Relaxed structures from a DFT study of the aqueous cleavage of the Si-N bond of Si(OH)3-N(CH3)SiH3 (a cluster model of SiCN) by F⁻; 3 further explicit waters

They can include metastable forms and fragments. Learned potentials proposed many of the starting structures.

The reactants' complex (1 C, 1 F, 15 H, 1 N, 6 O and 2 Si atoms, charge -1, singlet), relaxed in B3LYP-D4 in a continuum of water:
26
pbc="F F F"
C 2.011 0.218 2.592
N 1.673 0.945 1.346
Si 2.36 2.529 1.192
Si 0.552 0.2 0.287
O 0.013 1.353 -0.751
O 1.3 -1.01 -0.549
O -0.666 -0.435 1.184
F -2.222 -2.096 -0.01
O -0.609 -2.347 -1.988
O -3.683 -0.286 -1.165
O -1.468 0.243 -2.744
H 1.326 0.473 3.419
H 3.037 0.456 2.915
H 1.966 -0.871 2.439
H 1.701 3.528 2.08
H 2.26 3.007 -0.205
H 3.789 2.471 1.599
H -0.513 1.02 -1.526
H 0.718 -1.586 -1.102
H -1.275 -1.104 0.749
H -0.547 -3.244 -2.349
H -1.284 -2.377 -1.246
H -3.838 0.416 -0.516
H -3.171 -0.988 -0.672
H -1.109 -0.669 -2.724
H -2.322 0.152 -2.255

The products' complex (1 C, 1 F, 15 H, 1 N, 6 O and 2 Si atoms, charge -1, singlet), relaxed in B3LYP-D4 in a continuum of water:
26
pbc="F F F"
C -0.937 0.964 3.219
N -0.286 0.527 1.976
Si 0.545 -0.999 1.92
Si -1.504 0.225 -1.467
O -1.43 -1.415 -1.594
O -2.19 0.572 -0.016
O -0.153 0.978 -1.792
F -2.687 0.678 -2.505
O 2.073 -0.306 -2.227
O 0.639 -2.458 -3.048
O 1.019 2.498 0.041
H -1.563 1.85 3.028
H -0.216 1.218 4.018
H -1.594 0.166 3.599
H 1.598 -1.146 2.965
H -0.446 -2.085 2.127
H 1.172 -1.117 0.584
H -0.72 -1.803 -2.165
H -1.544 0.529 0.751
H 1.264 -1.72 -2.818
H 2.435 -0.513 -1.352
H 1.218 0.205 -2.04
H 0.523 -2.401 -4.008
H 0.245 1.289 1.535
H 1.966 2.33 -0.072
H 0.574 1.934 -0.659

An intermediate (1 C, 1 F, 15 H, 1 N, 6 O and 2 Si atoms, charge -1, singlet), relaxed in B3LYP-D4 in a continuum of water:
26
pbc="F F F"
C 0.791 1.734 -1.767
N 0.18 0.563 -1.109
Si -1.476 0.182 -1.509
Si 1.143 -0.764 -0.459
O 1.633 -0.732 1.169
O -0.357 -1.584 0
O 1.564 -2.098 -1.411
F 2.646 0.005 -0.891
O -0.018 0.076 3.207
O -2.058 -1.459 2.074
O -0.384 2.167 1.335
H 1.559 2.189 -1.127
H 1.267 1.479 -2.73
H 0.029 2.503 -1.966
H -1.678 -1.037 -2.336
H -2.424 0.155 -0.367
H -1.934 1.317 -2.368
H 2.489 -0.294 1.282
H -0.442 -2.467 -0.386
H 2.417 -1.991 -1.854
H 0.628 -0.249 2.533
H -0.829 -0.432 2.982
H -2.798 -0.907 1.78
H -1.448 -1.499 1.288
H -0.304 1.533 2.081
H -0.196 1.611 0.548

An intermediate (1 C, 1 F, 15 H, 1 N, 6 O and 2 Si atoms, charge -1, singlet), relaxed in B3LYP-D4 in a continuum of water:
26
pbc="F F F"
C 1.971 -0.171 0.668
N 0.533 -0.431 0.369
Si -0.276 -1.444 1.619
Si 0.185 -1.032 -1.558
O 0.534 0.476 -2.107
O -1.371 -1.325 -0.995
O 1.39 -2.157 -1.299
F -0.158 -1.651 -3.111
O -0.137 2.329 -0.439
O -0.226 2.422 2.193
O -2.595 1.273 -0.426
H 2.07 0.448 1.57
H 2.499 -1.12 0.825
H 2.435 0.352 -0.177
H -0.187 -2.866 1.236
H 0.473 -1.237 2.882
H -1.669 -0.995 1.796
H 0.331 1.26 -1.479
H -1.954 -1.758 -1.637
H 1.534 -2.742 -2.056
H -0.079 3.219 -0.814
H 0.077 0.491 0.387
H -1.128 2.141 2.406
H -0.194 2.428 1.183
H -1.71 1.747 -0.444
H -2.347 0.344 -0.591

An intermediate (1 C, 1 F, 15 H, 1 N, 6 O and 2 Si atoms, charge -1, singlet), relaxed in B3LYP-D4 in a continuum of water:
26
pbc="F F F"
C 0.539 -2.6 0.137
N 0.388 -1.139 0.342
Si 1.869 -0.259 0.854
Si -0.455 -0.002 -1.184
O 0.037 1.289 -0.366
O 0.591 -0.826 -2.207
O -1.89 -0.795 -0.763
F -1.225 0.802 -2.503
O 1.556 3.094 -1.46
O -2.683 -0.26 1.885
O -1.113 2.047 1.831
H -0.393 -3.012 -0.272
H 0.774 -3.114 1.082
H 1.349 -2.794 -0.579
H 2.639 0.248 -0.295
H 2.715 -1.297 1.513
H 1.575 0.765 1.873
H -0.305 -1.005 1.086
H 0.488 -0.566 -3.133
H -2.626 -0.569 -1.35
H 0.961 3.751 -1.849
H 0.942 2.395 -1.058
H -2.507 -0.524 0.956
H -2.161 0.571 1.977
H -0.644 1.757 0.976
H -0.421 2.045 2.507

A reactant or product on its own (1 C, 9 H, 1 N, 3 O and 2 Si atoms, singlet), relaxed in B3LYP-D4 in a continuum of water:
16
pbc="F F F"
C -0.378 1.606 0.671
N -0.13 0.164 0.416
Si -0.343 -0.855 1.806
Si 0.34 -0.279 -1.163
O -0.777 0.086 -2.314
O 0.6 -1.896 -1.277
O 1.667 0.607 -1.555
H -1.318 1.751 1.228
H 0.442 2.06 1.254
H -0.47 2.164 -0.272
H 0.502 -0.369 2.93
H 0.029 -2.247 1.472
H -1.755 -0.811 2.272
H -1.658 -0.31 -2.24
H 1.299 -2.305 -0.745
H 1.951 0.633 -2.481
